First-principles data

Compound  Space group  System  Theory  Remark  E$_{form}$ [eV per atom]  measured
InGa2Al2As5  R3m  -  DFT (PBE)  doubtful: it includes the strain energy of another functional's geometry  -0.36  -
orthorhombic PtPdGe$_2$  Pmn2$_1$  -  DFT (PBE)  -  -0.47  -
tetragonal Co$_2$Ni$_2$AlIn$_3$  I4mm  -  RPBE  doubtful: it includes the strain energy of another functional's geometry  -0.03  -
monoclinic Sn$_2$SSe$_3$  Pc  -  optB88-vdW  doubtful: it includes the strain energy of another functional's geometry  -0.38  -
rhombohedral Hf$_2$ZrTi$_2$N$_5$  R$\bar{3}$m  -  DFT (PBEsol)  -  -1.94  -
Ge2Sb2Te5  Cm  -  PET-MAD-S 1.6 (machine-learned potential)  -  -0.05  Ge2Sb2Te5 (layered tetradymite-like, P-3m1): formation enthalpy -96.16 kJ/mol (298 K, silver-saturated, extrapolated from 455-505 K, EMF of galvanic cells)
monoclinic MoWSe$_4$  C2/m  2D sheet, 1 layer  PBE+D3(BJ)  -  -0.51  -
KRb2Bi  F-43m, #216  -  PET-MAD-S 1.6 (machine-learned potential)  -  -0.50  -
monoclinic MgCdZn$_2$Sn$_2$O$_8$  C2/m  -  SevenNet-l3i5 (machine-learned potential)  -  -1.55  -
LuScTi2O7  C2  -  DFT (PBEsol)  -  -3.39  -
monoclinic GaTe  C2/m  -  PBE+D3  doubtful: it includes the strain energy of another functional's geometry  -0.39  formation enthalpy -0.40835 eV/atom (298 K, calorimetry)
TiSiO4  Cmmm  -  DFT (PBE)  doubtful: it includes the strain energy of another functional's geometry  -2.76  -
ZrMo2O8  P-3m1  -  DFT (LDA)  doubtful: it includes the strain energy of another functional's geometry  -2.65  -
Ga4GeS8  C2/m  -  DFT (PBEsol)  doubtful: it relaxed to a cell whose proportions differ from the given one's by over 8%  -0.50  -
orthorhombic CrTaSe$_4$  Pmn2$_1$  -  rev-vdW-DF2  -  -0.63  -
MgCd2Zn3O6  C2  -  DFT (PBE)  -  -1.45  -